Computed values

According to r2SCAN+rVV10, RbEuI3 (Cmcm) has a mean on site force constant (Rb) of 23 N/m, a mean on site force constant (Eu) of 68 N/m and a mean on site force constant (I) of 37 N/m.

At the r2SCAN level, TmCuB5O10 (#72) shows a mean on site force constant (Tm) of 243 N/m, a mean on site force constant (Cu) of 216 N/m, a mean on site force constant (B) of 607 N/m and a mean on site force constant (O) of 408 N/m.